First-principles data

| compound | space group | method | theoretical band gap [eV] | experimental value |
|---|---|---|---|---|
| Co3Pt2Ga8 | Cmmm | r²SCAN | 0.0 | - |
| NaLiCuF4 | Imma | HSE | 4.2 | - |
| Na3CrV3Se8 | R-3m | HSE | 0.0 | - |
| Na2Ba3PaS6 | C2/m | HSE | 1.9 | - |
| K2AmCl8 | C2/m | r2SCAN+rVV10 | 0.8 | - |
| CsTlY2S4 | P-6m2 | HSE | 2.6 | - |
| NaBa3TaO6 | R-3c | HSE | 4.9 | - |
| Tl2BaP4O12 | I-4 | HSE | 5.6 | - |
| tetragonal strontium bismuth tantalate | - | HSE | 3.6 | SrBi2Ta2O9 (Cmc21): band gap = 3.94 eV (photoconductivity) |
| Mg2IrZn3 | R-3m | r²SCAN | 0.0 | - |
| C10H14Cu2N4O8 | P-1 | HSE | 4.1 | - |
| LuSc(BO3)2 | R-3 | HSE | 6.6 | - |